First-principles data

formula & symmetry & system & theory & remark & ΔH relative to the zinc blende (B3) phase [meV atom⁻¹] \\
\hline
2H-SiC & - & at a pressure of 10 GPa & DFT-PBE & - & 3.39 \\
ordered Sn$_{0.5}$Ge$_{0.5}$ & P6$_3$/mmc & at a pressure of 6 GPa & DFT-PBE & doubtful & -18.43 \\